When Ta7WC4 in Pm is calculated with HSE12s, the average DOS within approximately ±0.4 eV of the Fermi level is 0.265 states/eV per atom. We ran r2SCAN+D3(BJ) on a neutral Ni interstitial in RhNi3Se8 in P-3m1 (36-atom cell) and found that its average DOS within approximately ±0.4 eV of the Fermi level is 0.409 states/eV per atom. When a neutral Ga-on-Zn antisite (site 1 of 2) in Zn3GaO4 in I-42m (32-atom cell) is calculated with DFT (r2SCAN), the average DOS within approximately ±0.4 eV of the Fermi level is 0.101 states/eV per atom. We ran HISS on the neutral v_Se defect (site 2 of 2) in Y6SiAs2Se3 in C2/m (calculated in a cell of 36 atoms) and found that its average DOS within approximately ±0.4 eV of the Fermi level is 0.257 states/eV per atom.